Calculated properties

compound & case & method & remark & result \\
\hline
bare monoclinic HfO2(-111) & ordered monolayer of the sulfonic acid C4H10O3S (R-SO3H → RSO3* + H*, R = butyl, H* on a surface anion), 4.58 molecules per nm², 2 per cell & BEEF-vdW on rev-vdW-DF2 geometries & not checked against measurements & monolayer formation energy per molecule from the uncoated substrate and the vapor (negative values favorable) -2.05 eV \\
bare Cu(111) & ordered monolayer of the alkyne C8H6 (R-C≡CH → RCC* + ½ H2, R = phenyl), 5.21 molecules per nm², 2 per cell & BEEF-vdW on rev-vdW-DF2 geometries & not checked against measurements & monolayer formation energy per molecule from the uncoated substrate and the vapor (negative values favorable) -0.39 eV; φ (uncoated substrate) 4.99 eV \\
clean α-Al$_{2}$O$_{3}$(0001) surface & ordered monolayer of the phosphonic acid C10H6F17O3P (R-PO(OH)2 → RPO3H* + H*, R = 1H,1H,2H,2H-perfluorodecyl, H* on a surface anion), surface density 3.41 molecules per nm², 2 in each cell & rev-vdW-DF2 & not checked against measurements; protons moved, so the layer isn't quite the equation's product; includes a rearrangement of the surface & monolayer formation energy per molecule from the uncoated substrate and the vapor (negative values favorable) -4.11 eV; area-normalised energy of reaction between the uncoated substrate and the vapour (negative when exothermic) -14.0 eV/nm² \\
bare Ru(0001) & ordered monolayer of the carboxylic acid C9H18O2 (R-COOH → RCOO* + ½ H2, R = octyl), 4.54 molecules per nm², 2 per cell & optB88-vdW on rev-vdW-DF2 geometries & not checked against measurements & monolayer formation energy per molecule from the uncoated substrate and the vapor (negative values favorable) -2.32 eV \\
pristine TiN(100) & ordered monolayer of the phosphonic acid C10H6F17O3P (R-PO(OH)2 → RPO3* + H2, R = 1H,1H,2H,2H-perfluorodecyl), surface density 2.8 molecules per nm², 1 in each cell & r²SCAN+rVV10 on rev-vdW-DF2 geometries & not checked against measurements & monolayer formation energy per molecule from the uncoated substrate and the vapor (negative values favorable) -4.27 eV; φ (uncoated substrate) 2.80 eV \\
bare anatase TiO2(101) & ordered monolayer of the phosphonic acid C12H11O3P (R-PO(OH)2 → RPO3H* + H*, R = biphenyl-4-yl, H* on a surface anion), 3.45 molecules per nm², 2 per cell & optB88-vdW on rev-vdW-DF2 geometries & not checked against measurements & monolayer formation energy per molecule from the uncoated substrate and the vapor (negative values favorable) -3.19 eV \\
bare W(110) surface & ordered monolayer of the thiol C8H18S (R-SH → RS* + ½ H2, R = octyl), surface density 3.54 molecules per nm², 1 in each cell & BEEF-vdW on rev-vdW-DF2 geometries & not checked against measurements & monolayer formation energy per molecule from the uncoated substrate and the vapor (negative values favorable) -2.61 eV; φ (uncoated substrate) 5.06 eV \\
bare Mo(110) surface & ordered monolayer of the sulfonic acid C12H26O3S (R-SO3H → RSO3* + ½ H2, R = dodecyl), surface density 4.77 molecules per nm², 1 in each cell & rev-vdW-DF2 & not checked against measurements & monolayer formation energy per molecule from the uncoated substrate and the vapor (negative values favorable) -3.47 eV; area-normalised energy of reaction between the uncoated substrate and the vapour (negative when exothermic) -16.5 eV/nm²; φ (uncoated substrate) 4.83 eV \\